DFT results

Q: What does r2SCAN give for hexagonal B1 P1 Ti2 in P6₃/mmc?
A: The ΔEf is -0.93 eV atom⁻¹.

Task: estimate the LDA result for hexagonal Ca2 I1 N1 in P6₃/mmc (+2% biaxial strain in the (10-10) plane).
Answer: cell volume per atom 22.1 A^3/atom

Task: estimate the HSE06 result for monoclinic Ag2 S2 Si1 Te2 Zn1 in C2.
Answer: ρ 5.180 g/cm3, average distance from each atom to its closest neighbor 2.381 Å, lattice constant a 13.69 Å, cell parameter along the b axis 5.699 Å, unit-cell edge length c 5.620 Å and interaxial angle β in the conventional cell 113.2 degrees

Q: What does PBEsol give for rhombohedral Al4 As3 Ga1 N2 in R3m?
A: The ΔEf is -0.33 eV atom⁻¹.

Task: estimate the r2SCAN+D3(BJ) result for trigonal ordered Hf₀.₈Zr₀.₂S₁.₂Se₀.₈ in P3m1.
Answer: hole effective mass (harmonic mean over directions) 0.342 mₑ

Q: What does r2SCAN+D3(BJ)-ATM give for rhombohedral ordered ZnSn₀.₅Si₀.₅O₃ in R3?
A: The hole effective mass (harmonic mean over directions) is 2.436 mₑ.

Q: What does MACE-MPA-0+D3(BJ) (machine-learned potential) give for BaZnOTe in P63mc?
A: The cell volume per atom is 25.4 A^3/atom.

Task: estimate the r2SCAN result for triclinic ordered MnAs₁.₅P₂.₅ in P1.
Answer: cell volume per atom 15.8 A^3/atom

Q: What does PET-OMAD-S (machine-learned potential) give for monoclinic ordered SrLaAgSe₁.₅S₁.₅ in Cm?
A: The aggregate shear-wave velocity VS is 1.767 km s⁻¹ and the ΘD (elastic) is 199.5 K.

Q: What does LDA give for rhombohedral ordered Cd₀.₄Zn₀.₆O in R3m (remark: doubtful: it includes the strain energy of another functional's geometry)?
A: The ΔEf is -1.46 eV atom⁻¹.

Q: What does r2SCAN+D3(BJ) give for rhombohedral Al2 Bi1 Li1 O6 in R3 (remark: doubtful)?
A: The hole effective mass (harmonic mean over directions) is 1.856 mₑ.

Q: What does r2SCAN give for trigonal C1 N1 Nb2 V2 in P3m1?
A: The cell volume per atom is 12.3 A^3/atom.

Task: estimate the PBEsol result for tetragonal Ca1 Ir2 Zr1 in P4/mmm.
Answer: B0 131 GPa

Task: estimate the EAM (force field) result for tetragonal Fe2 Ni3 Pd1 in P4/mmm (remark: doubtful: it relaxed to a cell whose proportions differ from the given one's by over 8%; without LO-TO splitting).
Answer: maximum zone-center phonon frequency (no LO-TO splitting) 298 cm^-1

Task: estimate the PET-OMAD-S (machine-learned potential) result for tetragonal Ru1 Sc1 Zn2 in I4/mmm (remark: without LO-TO splitting).
Answer: maximum zone-center phonon frequency (no LO-TO splitting) 278 cm^-1

Task: estimate the r2SCAN result for rhombohedral Mg1 N3 O6 Rb1 in R3 (remark: doubtful).
Answer: hole effective mass (harmonic mean over directions) 3.695 mₑ

Task: estimate the r2SCAN+D3(BJ) result for rhombohedral I2 Lu2 Pb1 in R-3m (-0.75% biaxial strain in the (0001) plane).
Answer: cell volume per atom 33.5 A^3/atom

Task: estimate the r2SCAN+rVV10 result for rhombohedral Ni2 Pd1 Pt3 Sb6 in R-3.
Answer: density of states N(E) averaged over approximately EF ± 0.4 eV 0.489 states/eV per atom and formation energy referenced to the P-3m1 phases of NiPtSb₂ and PdPtSb₂ 11.82 meV/atom

Q: What does HSE06 give for tetragonal Al1 N1 Ta1 in P4/nmm?
A: The ΔEf is -0.64 eV atom⁻¹.

Q: What does rSCAN give for hexagonal ordered KBeP₀.₅As₀.₅ in P-6m2?
A: The hole effective mass (harmonic mean over directions) is 0.365 mₑ.

Task: estimate the BEEF-vdW result for tetragonal Ag2 Mg1 Se4 Si1 in I-42m.
Answer: ΔEf -0.50 eV atom⁻¹

Q: What does r2SCAN give for tetragonal Cu2 Ga1 Sb1 Se4 in I-42m?
A: The ρ is 5.428 g/cm3, the average distance from each atom to its closest neighbor is 2.474 Å, the lattice constant a is 5.888 Å, the unit-cell edge length c is 11.20 Å and the ⟨d⟩ from the Sb site to its 4 NNs is 2.794 Å.

Task: estimate the DD-r2SCANH result for tetragonal ordered In₀.₅Al₀.₅P₀.₇₅As₀.₂₅ in P-4m2 (-1.5% uniaxial strain along [110]).
Answer: calculated band gap 2.07 eV

Q: What does PBEsol give for TaPt5 in Cmmm (at 8 GPa)?
A: The lowest zone-center optical phonon frequency (negative if imaginary) is 103.7 cm^-1.